DFT results

## Rb4U3PuTe8 [R-3m]
r²SCAN+rVV10 results
average QTAIM atomic volume of Rb: 29.9 Å³
average QTAIM atomic volume of U: 24.8 Å³
average QTAIM atomic volume of Pu: 24.1 Å³
average QTAIM atomic volume of Te: 50.3 Å³

## Ca2MnAlO6 [#14]
r²SCAN+U results
average QTAIM atomic volume of Ca: 11.1 Å³
average QTAIM atomic volume of Mn: 6.3 Å³
average QTAIM atomic volume of Al: 3.0 Å³
average QTAIM atomic volume of O: 11.9 Å³

## ScHf7Zr2 [#65]
DFT (r2SCAN) results
average QTAIM atomic volume of Sc: 13.0 Å³
average QTAIM atomic volume of Hf: 24.0 Å³
average QTAIM atomic volume of Zr: 22.1 Å³

## Sc2GaC [C2/c]
DFT (r2SCAN) results
average QTAIM atomic volume of Sc: 10.9 Å³
average QTAIM atomic volume of Ga: 29.7 Å³
average QTAIM atomic volume of C: 17.4 Å³

## Ba6MgZn2 [#71]
DFT (r2SCAN) results
average QTAIM atomic volume of Ba: 42.5 Å³
average QTAIM atomic volume of Mg: 65.1 Å³
average QTAIM atomic volume of Zn: 43.9 Å³

## KNiAsO4·H2O [#31]
r²SCAN+U results
average QTAIM atomic volume of K: 20.0 Å³
average QTAIM atomic volume of Ni: 9.0 Å³
average QTAIM atomic volume of H: 1.7 Å³
average QTAIM atomic volume of As: 7.7 Å³
average QTAIM atomic volume of O: 15.0 Å³

## ZrVP [#129]
DFT (r2SCAN) results
average QTAIM atomic volume of Zr: 14.8 Å³
average QTAIM atomic volume of V: 11.2 Å³
average QTAIM atomic volume of P: 20.1 Å³

## Sc4CuC2Bi [#187]
DFT (r2SCAN) results
average QTAIM atomic volume of Sc: 10.9 Å³
average QTAIM atomic volume of Cu: 24.9 Å³
average QTAIM atomic volume of C: 18.4 Å³
average QTAIM atomic volume of Bi: 33.8 Å³

## Mg4HfAu5 [#123]
DFT (r2SCAN) results
average QTAIM atomic volume of Mg: 5.7 Å³
average QTAIM atomic volume of Hf: 14.1 Å³
average QTAIM atomic volume of Au: 28.3 Å³

## lead hexafluorozirconate (PbZrF6) [#225]
DFT (r2SCAN) results
average QTAIM atomic volume of Pb: 22.9 Å³
average QTAIM atomic volume of Zr: 9.9 Å³
average QTAIM atomic volume of F: 17.8 Å³

## LaSc2Ir9 [#166]
DFT (r2SCAN) results
average QTAIM atomic volume of La: 18.5 Å³
average QTAIM atomic volume of Sc: 10.8 Å³
average QTAIM atomic volume of Ir: 18.4 Å³

## Rb3Na2AuP2 [#194]
r²SCAN+rVV10 results
average QTAIM atomic volume of Rb: 30.1 Å³
average QTAIM atomic volume of Na: 13.1 Å³
average QTAIM atomic volume of Au: 35.3 Å³
average QTAIM atomic volume of P: 47.2 Å³

## Ni5RuZn6 [#65]
DFT (r2SCAN) results
average QTAIM atomic volume of Ni: 12.1 Å³
average QTAIM atomic volume of Ru: 16.0 Å³
average QTAIM atomic volume of Zn: 11.0 Å³

## Ca2Rh3AuSn4 [P-4m2]
DFT (r2SCAN) results
average QTAIM atomic volume of Ca: 14.9 Å³
average QTAIM atomic volume of Rh: 24.5 Å³
average QTAIM atomic volume of Au: 25.6 Å³
average QTAIM atomic volume of Sn: 22.7 Å³

## Fe2AsS3 [#6]
DFT (r2SCAN) results
average QTAIM atomic volume of Fe: 9.5 Å³
average QTAIM atomic volume of As: 16.6 Å³
average QTAIM atomic volume of S: 16.6 Å³

## Cd6NiO8 [#225]
r²SCAN+U results
average QTAIM atomic volume of Cd: 14.6 Å³
average QTAIM atomic volume of Ni: 6.9 Å³
average QTAIM atomic volume of O: 12.5 Å³